Relaxed structures from a DFT study of interstitial Ti at the Lomer edge dislocation in Ge (Fd-3m)

They can include metastable forms and reference structures, such as a clean host or a free molecule. Learned potentials proposed many of the starting structures, and made any amorphous part.

The defect in the dipole's cell (Ge560Ti, charge +1, net moment 3 μB), relaxed in r2SCAN:
561
Lattice="19.962 -20.1924 -2.0262 19.9653 20.1924 1.9898 0 0 16.0607" pbc="T T T"
Ge 20.061 -18.03 -0.017
Ge 22.163 -16.586 -0.021
Ge 18.196 -16.527 -0.011
Ge 20.49 -12.266 -0.018
Ge 24.498 -12.27 -0.024
Ge 16.583 -12.214 -0.014
Ge 12.656 -12.091 -0.012
Ge 10.644 -10.767 -0.011
Ge 14.659 -10.768 -0.014
Ge 18.556 -10.794 -0.016
Ge 22.498 -10.817 -0.022
Ge 26.566 -10.849 -0.026
Ge 8.649 -6.776 -0.008
Ge 12.639 -6.775 -0.012
Ge 16.512 -6.612 -0.014
Ge 20.382 -6.494 -0.02
Ge 24.408 -6.459 -0.024
Ge 28.525 -6.328 -0.027
Ge 32.691 -6.327 -0.029
Ge 10.643 -5.476 -0.01
Ge 6.786 -5.267 -0.008
Ge 14.502 -5.267 -0.012
Ge 18.345 -5.057 -0.017
Ge 22.319 -5.033 -0.021
Ge 26.374 -4.961 -0.025
Ge 34.841 -4.96 -0.032
Ge 30.607 -4.863 -0.029
Ti 30.606 -1.757 -0.028
Ge 9.4 -1.313 -0.01
Ge 11.889 -1.313 -0.01
Ge 5.647 -0.821 -0.004
Ge 15.641 -0.82 -0.015
Ge 1.627 -0.743 -0.003
Ge 19.663 -0.743 -0.017
Ge 23.686 -0.69 -0.02
Ge 37.532 -0.688 -0.036
Ge 27.721 -0.534 -0.024
Ge 33.497 -0.534 -0.032
Ge 19.698 -19.439 1.99
Ge 22.338 -15.153 1.988
Ge 18.367 -15.119 1.997
Ge 20.402 -13.689 1.991
Ge 24.427 -13.736 1.984
Ge 16.515 -13.587 1.991
Ge 10.644 -9.432 1.997
Ge 14.658 -9.428 1.994
Ge 18.553 -9.401 1.992
Ge 22.493 -9.368 1.987
Ge 26.56 -9.348 1.983
Ge 30.608 -9.337 1.979
Ge 8.632 -8.106 1.999
Ge 12.654 -8.105 1.996
Ge 16.581 -7.982 1.994
Ge 20.48 -7.92 1.989
Ge 24.492 -7.92 1.986
Ge 28.575 -7.838 1.982
Ge 10.644 -4.175 1.998
Ge 6.874 -3.907 2
Ge 14.415 -3.907 1.996
Ge 18.158 -3.641 1.99
Ge 22.13 -3.601 1.987
Ge 26.22 -3.495 1.973
Ge 34.997 -3.494 1.966
Ge 30.606 -3.325 2.02
Ge 8.873 -2.599 1.998
Ge 12.415 -2.601 1.998
Ge 5.201 -2.218 2.003
Ge 16.087 -2.217 1.992
Ge 20.03 -2.151 1.99
Ge 24.035 -2.104 1.987
Ge 37.18 -2.103 1.972
Ge 28.165 -1.953 1.969
Ge 33.051 -1.95 1.962
Ge 8.279 1.973 2.001
Ge 13.011 1.973 1.995
Ge 4.115 2.116 2.005
Ge 17.175 2.116 1.991
Ge 21.193 2.162 1.989
Ge 25.12 2.246 2
Ge 36.098 2.247 1.989
Ge 28.84 2.581 1.986
Ge 32.379 2.581 1.986
Ge 10.644 3.243 1.998
Ge 6.309 3.499 2.001
Ge 14.979 3.499 1.995
Ge 19.089 3.606 1.991
Ge 23.056 3.664 1.994
Ge 26.833 3.894 1.976
Ge 34.384 3.895 1.973
Ge 30.609 4.16 1.97
Ge 8.619 7.828 1.999
Ge 12.672 7.828 1.997
Ge 16.756 7.921 1.994
Ge 20.764 7.926 1.989
Ge 24.67 7.978 1.984
Ge 28.598 8.1 1.981
Ge 10.645 9.334 1.998
Ge 14.686 9.343 1.995
Ge 18.755 9.374 1.992
Ge 22.697 9.399 1.985
Ge 26.594 9.423 1.983
Ge 24.742 13.581 1.983
Ge 16.846 13.734 1.993
Ge 20.871 13.699 1.989
Ge 22.908 15.134 1.987
Ge 18.934 15.16 1.99
Ge 20.056 -18.032 3.998
Ge 22.159 -16.588 3.994
Ge 18.182 -16.542 3.998
Ge 20.49 -12.265 3.999
Ge 24.498 -12.269 3.993
Ge 16.582 -12.215 4
Ge 12.655 -12.094 4.001
Ge 10.644 -10.768 4.004
Ge 14.657 -10.769 4.001
Ge 18.554 -10.796 3.999
Ge 22.498 -10.817 3.995
Ge 26.566 -10.848 3.992
Ge 8.649 -6.777 4.007
Ge 12.639 -6.775 4.003
Ge 16.512 -6.612 4.002
Ge 20.383 -6.494 3.996
Ge 24.416 -6.449 3.99
Ge 28.534 -6.314 3.984
Ge 32.683 -6.313 3.981
Ge 10.643 -5.476 4.005
Ge 6.786 -5.267 4.007
Ge 14.502 -5.267 4.003
Ge 18.346 -5.058 3.998
Ge 22.321 -5.033 3.995
Ge 26.383 -4.947 3.989
Ge 34.833 -4.947 3.981
Ge 30.607 -4.81 4.046
Ge 9.399 -1.312 4.006
Ge 11.889 -1.312 4.005
Ge 5.643 -0.821 4.011
Ge 15.645 -0.82 4
Ge 1.617 -0.744 4.013
Ge 19.672 -0.744 3.998
Ge 23.708 -0.69 3.997
Ge 37.511 -0.688 3.982
Ge 27.805 -0.54 3.988
Ge 33.416 -0.538 3.981
Ge 7.869 0.557 4.009
Ge 13.418 0.557 4.002
Ge 3.77 0.697 4.013
Ge 17.518 0.698 3.998
Ge 21.554 0.753 3.996
Ge 25.576 0.834 3.995
Ge 35.644 0.836 3.983
Ge 29.364 1.302 3.995
Ge 31.855 1.303 3.995
Ge 10.645 4.778 4.006
Ge 6.438 4.961 4.009
Ge 14.852 4.961 4.003
Ge 18.916 5.039 3.999
Ge 22.887 5.072 4.001
Ge 26.751 5.258 3.986
Ge 34.468 5.259 3.982
Ge 30.61 5.463 3.982
Ge 8.594 6.311 4.008
Ge 12.695 6.311 4.005
Ge 16.825 6.456 4.002
Ge 20.851 6.504 4
Ge 24.737 6.605 3.989
Ge 28.614 6.766 3.986
Ge 32.605 6.767 3.982
Ge 14.695 10.844 4.005
Ge 18.761 10.824 4
Ge 22.7 10.793 3.993
Ge 26.596 10.762 3.991
Ge 24.672 12.211 3.991
Ge 16.76 12.273 4.003
Ge 20.772 12.272 3.996
Ge 12.678 12.355 4.006
Ge 19.124 16.593 3.998
Ge 23.096 16.551 3.995
Ge 21.223 18.042 3.994
Ge 19.694 -19.441 6.004
Ge 22.337 -15.154 6.002
Ge 18.361 -15.127 6.006
Ge 20.398 -13.694 6.004
Ge 24.426 -13.736 6
Ge 16.517 -13.584 6.009
Ge 10.644 -9.433 6.013
Ge 14.657 -9.43 6.009
Ge 18.553 -9.402 6.007
Ge 22.496 -9.363 6
Ge 26.564 -9.339 5.997
Ge 30.608 -9.329 5.993
Ge 8.633 -8.107 6.014
Ge 12.654 -8.106 6.011
Ge 16.581 -7.983 6.009
Ge 20.48 -7.92 6.004
Ge 24.496 -7.913 5.999
Ge 28.579 -7.823 6
Ge 10.644 -4.175 6.013
Ge 6.873 -3.906 6.015
Ge 14.416 -3.906 6.011
Ge 18.163 -3.641 6.005
Ge 22.141 -3.599 6.002
Ge 26.254 -3.49 5.999
Ge 34.965 -3.49 5.992
Ge 30.609 -3.206 6.005
Ge 8.873 -2.599 6.013
Ge 12.415 -2.601 6.013
Ge 5.198 -2.219 6.018
Ge 16.09 -2.218 6.008
Ge 20.037 -2.152 6.005
Ge 24.055 -2.108 6.003
Ge 37.162 -2.107 5.988
Ge 28.218 -1.962 5.995
Ge 32.999 -1.961 5.987
Ge 8.278 1.972 6.017
Ge 13.012 1.972 6.01
Ge 4.112 2.115 6.021
Ge 17.178 2.116 6.006
Ge 21.197 2.16 6.004
Ge 25.143 2.227 6.003
Ge 36.075 2.229 5.992
Ge 28.835 2.598 5.998
Ge 32.384 2.597 5.998
Ge 10.644 3.243 6.013
Ge 6.308 3.499 6.017
Ge 14.981 3.498 6.01
Ge 19.093 3.605 6.007
Ge 23.071 3.649 6.004
Ge 26.831 3.902 5.996
Ge 34.386 3.903 5.993
Ge 30.609 4.169 5.994
Ge 8.62 7.83 6.015
Ge 12.672 7.83 6.012
Ge 16.756 7.922 6.01
Ge 20.764 7.927 6.006
Ge 24.671 7.977 5.998
Ge 28.599 8.097 5.995
Ge 10.645 9.337 6.015
Ge 14.686 9.344 6.013
Ge 18.754 9.375 6.009
Ge 22.699 9.398 6
Ge 26.595 9.421 5.997
Ge 24.742 13.58 5.999
Ge 16.839 13.743 6.007
Ge 20.87 13.699 6.005
Ge 22.907 15.134 6.002
Ge 18.931 15.161 6.005
Ge 20.056 -18.032 8.011
Ge 22.159 -16.588 8.008
Ge 18.181 -16.543 8.011
Ge 20.492 -12.264 8.009
Ge 24.499 -12.267 8.006
Ge 16.582 -12.215 8.018
Ge 12.655 -12.094 8.02
Ge 10.644 -10.768 8.021
Ge 14.657 -10.769 8.018
Ge 18.555 -10.795 8.015
Ge 22.499 -10.814 8.007
Ge 26.568 -10.844 8.004
Ge 8.648 -6.777 8.022
Ge 12.639 -6.775 8.018
Ge 16.513 -6.612 8.016
Ge 20.385 -6.493 8.011
Ge 24.419 -6.448 8.007
Ge 28.553 -6.297 8.003
Ge 32.665 -6.298 8.001
Ge 10.643 -5.476 8.02
Ge 6.786 -5.267 8.022
Ge 14.502 -5.267 8.018
Ge 18.347 -5.058 8.013
Ge 22.325 -5.033 8.01
Ge 26.39 -4.953 8.006
Ge 34.826 -4.953 7.999
Ge 30.608 -4.766 8.002
Ge 9.399 -1.312 8.021
Ge 11.89 -1.312 8.02
Ge 5.642 -0.822 8.026
Ge 15.646 -0.821 8.015
Ge 1.614 -0.744 8.028
Ge 19.675 -0.744 8.013
Ge 23.714 -0.69 8.01
Ge 37.505 -0.688 7.994
Ge 27.815 -0.546 8.006
Ge 33.404 -0.545 7.998
Ge 7.869 0.556 8.024
Ge 13.419 0.557 8.017
Ge 3.768 0.696 8.027
Ge 17.52 0.698 8.013
Ge 21.558 0.751 8.01
Ge 25.586 0.829 8.008
Ge 35.632 0.831 7.996
Ge 29.363 1.307 8.003
Ge 31.855 1.307 8.002
Ge 10.645 4.779 8.021
Ge 6.438 4.961 8.024
Ge 14.853 4.961 8.018
Ge 18.917 5.039 8.014
Ge 22.893 5.065 8.01
Ge 26.747 5.264 8.005
Ge 34.472 5.264 8
Ge 30.61 5.471 8.002
Ge 8.594 6.312 8.023
Ge 12.695 6.312 8.02
Ge 16.825 6.456 8.017
Ge 20.855 6.499 8.012
Ge 24.735 6.608 8.006
Ge 28.612 6.768 8.004
Ge 32.606 6.77 8
Ge 18.758 10.828 8.014
Ge 22.701 10.791 8.008
Ge 26.597 10.76 8.006
Ge 14.69 10.853 8.018
Ge 24.673 12.209 8.006
Ge 16.757 12.279 8.016
Ge 20.772 12.272 8.011
Ge 12.674 12.369 8.023
Ge 19.113 16.594 8.013
Ge 23.092 16.551 8.01
Ge 21.216 18.04 8.01
Ge 19.698 -19.439 10.019
Ge 22.338 -15.153 10.015
Ge 18.367 -15.119 10.014
Ge 20.402 -13.689 10.014
Ge 24.427 -13.735 10.012
Ge 16.515 -13.587 10.026
Ge 10.644 -9.431 10.028
Ge 14.658 -9.428 10.024
Ge 18.554 -9.4 10.022
Ge 22.496 -9.365 10.016
Ge 26.564 -9.34 10.012
Ge 30.608 -9.329 10.011
Ge 8.632 -8.106 10.03
Ge 12.654 -8.105 10.026
Ge 16.582 -7.982 10.024
Ge 20.482 -7.919 10.019
Ge 24.495 -7.914 10.014
Ge 28.579 -7.824 10.007
Ge 10.644 -4.175 10.028
Ge 6.873 -3.906 10.029
Ge 14.416 -3.906 10.026
Ge 18.163 -3.641 10.02
Ge 22.141 -3.599 10.016
Ge 26.254 -3.49 10.011
Ge 34.965 -3.49 10.005
Ge 30.609 -3.206 9.998
Ge 8.873 -2.599 10.028
Ge 12.415 -2.601 10.027
Ge 5.198 -2.219 10.033
Ge 16.09 -2.218 10.022
Ge 20.037 -2.152 10.02
Ge 24.055 -2.108 10.016
Ge 37.162 -2.107 10.001
Ge 28.218 -1.962 10.017
Ge 32.999 -1.961 10.009
Ge 8.278 1.972 10.031
Ge 13.012 1.972 10.024
Ge 4.112 2.115 10.035
Ge 17.178 2.115 10.021
Ge 21.198 2.16 10.017
Ge 25.143 2.228 10.013
Ge 36.075 2.229 10.001
Ge 28.835 2.598 10.007
Ge 32.384 2.597 10.006
Ge 10.644 3.242 10.028
Ge 6.308 3.498 10.031
Ge 14.981 3.498 10.025
Ge 19.093 3.604 10.021
Ge 23.071 3.649 10.017
Ge 26.831 3.902 10.012
Ge 34.386 3.902 10.008
Ge 30.609 4.169 10.01
Ge 8.62 7.833 10.029
Ge 12.671 7.832 10.026
Ge 16.754 7.925 10.023
Ge 20.763 7.928 10.016
Ge 24.671 7.977 10.016
Ge 28.599 8.097 10.014
Ge 10.645 9.342 10.028
Ge 14.684 9.349 10.025
Ge 18.753 9.377 10.02
Ge 22.698 9.398 10.016
Ge 26.595 9.421 10.014
Ge 24.741 13.581 10.013
Ge 16.837 13.743 10.024
Ge 20.868 13.7 10.019
Ge 22.906 15.134 10.017
Ge 18.928 15.16 10.02
Ge 20.061 -18.03 12.025
Ge 22.163 -16.586 12.023
Ge 18.197 -16.527 12.021
Ge 20.49 -12.266 12.025
Ge 24.498 -12.27 12.02
Ge 16.583 -12.214 12.031
Ge 12.656 -12.092 12.034
Ge 10.644 -10.767 12.036
Ge 14.659 -10.768 12.032
Ge 18.556 -10.794 12.029
Ge 22.498 -10.817 12.022
Ge 26.566 -10.848 12.017
Ge 8.648 -6.776 12.037
Ge 12.639 -6.775 12.033
Ge 16.513 -6.611 12.031
Ge 20.384 -6.493 12.026
Ge 24.416 -6.449 12.023
Ge 28.534 -6.313 12.022
Ge 32.683 -6.314 12.02
Ge 10.643 -5.476 12.035
Ge 6.786 -5.267 12.037
Ge 14.502 -5.267 12.033
Ge 18.346 -5.057 12.028
Ge 22.322 -5.032 12.025
Ge 26.383 -4.947 12.022
Ge 34.833 -4.947 12.015
Ge 30.608 -4.81 11.957
Ge 9.399 -1.312 12.035
Ge 11.889 -1.313 12.035
Ge 5.643 -0.822 12.04
Ge 15.645 -0.821 12.03
Ge 1.617 -0.744 12.042
Ge 19.672 -0.744 12.027
Ge 23.707 -0.69 12.022
Ge 37.511 -0.688 12.007
Ge 27.804 -0.539 12.024
Ge 33.415 -0.539 12.016
Ge 7.869 0.557 12.039
Ge 13.418 0.557 12.032
Ge 3.77 0.697 12.042
Ge 17.518 0.698 12.028
Ge 21.554 0.753 12.025
Ge 25.575 0.834 12.021
Ge 35.643 0.836 12.009
Ge 29.363 1.302 12.01
Ge 31.855 1.302 12.009
Ge 10.645 4.779 12.035
Ge 6.439 4.962 12.038
Ge 14.852 4.961 12.031
Ge 18.916 5.039 12.027
Ge 22.886 5.072 12.018
Ge 26.751 5.258 12.023
Ge 34.468 5.259 12.018
Ge 30.61 5.463 12.022
Ge 8.595 6.312 12.036
Ge 12.695 6.312 12.033
Ge 16.825 6.456 12.03
Ge 20.851 6.504 12.023
Ge 24.737 6.605 12.024
Ge 28.614 6.765 12.022
Ge 32.605 6.767 12.018
Ge 18.758 10.827 12.03
Ge 22.699 10.793 12.023
Ge 26.595 10.763 12.021
Ge 14.69 10.852 12.033
Ge 24.671 12.211 12.021
Ge 16.758 12.278 12.031
Ge 20.771 12.273 12.026
Ge 12.674 12.369 12.03
Ge 19.113 16.594 12.028
Ge 23.092 16.551 12.025
Ge 21.216 18.04 12.025
Ge 19.711 -19.436 14.035
Ge 22.338 -15.154 14.032
Ge 18.366 -15.121 14.036
Ge 20.401 -13.69 14.033
Ge 24.427 -13.736 14.028
Ge 16.517 -13.584 14.039
Ge 10.644 -9.431 14.043
Ge 14.658 -9.428 14.039
Ge 18.553 -9.401 14.037
Ge 22.493 -9.368 14.03
Ge 26.56 -9.348 14.025
Ge 30.608 -9.337 14.025
Ge 8.632 -8.106 14.045
Ge 12.655 -8.105 14.041
Ge 16.582 -7.982 14.039
Ge 20.481 -7.92 14.034
Ge 24.493 -7.92 14.028
Ge 28.575 -7.838 14.024
Ge 10.644 -4.175 14.043
Ge 6.875 -3.907 14.045
Ge 14.415 -3.907 14.041
Ge 18.158 -3.641 14.035
Ge 22.13 -3.601 14.032
Ge 26.22 -3.495 14.038
Ge 34.997 -3.494 14.031
Ge 30.61 -3.325 13.983
Ge 8.873 -2.599 14.043
Ge 12.415 -2.601 14.043
Ge 5.201 -2.218 14.048
Ge 16.087 -2.217 14.038
Ge 20.03 -2.151 14.036
Ge 24.036 -2.105 14.032
Ge 37.181 -2.103 14.017
Ge 28.165 -1.952 14.043
Ge 33.051 -1.951 14.035
Ge 8.279 1.973 14.046
Ge 13.011 1.973 14.039
Ge 4.115 2.116 14.05
Ge 17.175 2.116 14.035
Ge 21.193 2.162 14.032
Ge 25.12 2.245 14.016
Ge 36.099 2.248 14.004
Ge 28.84 2.582 14.019
Ge 32.379 2.581 14.018
Ge 10.644 3.243 14.042
Ge 6.309 3.499 14.045
Ge 14.979 3.499 14.039
Ge 19.089 3.606 14.035
Ge 23.056 3.664 14.026
Ge 26.833 3.894 14.032
Ge 34.384 3.895 14.028
Ge 30.61 4.16 14.034
Ge 8.62 7.83 14.044
Ge 12.672 7.83 14.041
Ge 16.755 7.922 14.038
Ge 20.764 7.926 14.033
Ge 24.669 7.978 14.029
Ge 28.598 8.1 14.027
Ge 10.645 9.337 14.041
Ge 14.686 9.344 14.038
Ge 18.754 9.374 14.036
Ge 22.697 9.399 14.03
Ge 26.594 9.423 14.029
Ge 24.742 13.581 14.029
Ge 16.84 13.743 14.04
Ge 20.869 13.699 14.034
Ge 22.907 15.134 14.032
Ge 18.931 15.161 14.035
Ge 13.416 0.558 16.047
Ge 17.512 0.7 16.044
Ge 21.541 0.755 16.041
Ge 25.509 0.882 16.039
Ge 35.71 0.884 16.026
Ge 29.345 1.271 16.033
Ge 31.875 1.272 16.033
Ge 14.852 4.96 16.047
Ge 18.915 5.039 16.043
Ge 22.888 5.07 16.04
Ge 26.748 5.261 16.035
Ge 34.471 5.262 16.03
Ge 30.61 5.472 16.032
Ge 12.695 6.311 16.049
Ge 16.824 6.456 16.046
Ge 20.852 6.502 16.042
Ge 24.735 6.608 16.037
Ge 28.611 6.769 16.034
Ge 32.607 6.771 16.031
Ge 14.695 10.844 16.047
Ge 18.761 10.824 16.044
Ge 22.7 10.793 16.038
Ge 26.595 10.763 16.036
Ge 24.672 12.211 16.036
Ge 16.76 12.273 16.045
Ge 20.772 12.273 16.041
Ge 12.678 12.355 16.048
Ge 19.124 16.593 16.043
Ge 23.096 16.551 16.04
Ge 21.224 18.042 16.041
Ge 7.872 0.557 16.054
Ge 3.776 0.699 16.058
Ge 10.645 4.778 16.051
Ge 6.438 4.961 16.054
Ge 8.594 6.311 16.052
